Ag₂HSeI [P2₁/m] was studied in TASK, where its hole effective mass (harmonic mean over directions) equals 0.617 m_e.

Within DFT-r2SCAN, Ba₃HfZrTiO₉ [P3m1] ((0001) in-plane biaxial strain of -1%) (remark: without LO-TO splitting) is found to have a highest Γ-point phonon frequency of 805 cm⁻¹.

Hf₃ZrN₄ [P4/mmm] was studied in DFT-PBEsol, where its cell volume per atom equals 11.5 Å3/atom.

Be3ZnS3Se [R3m] was studied in BEEF-vdW, where its heat of formation equals -0.91 eV/atom.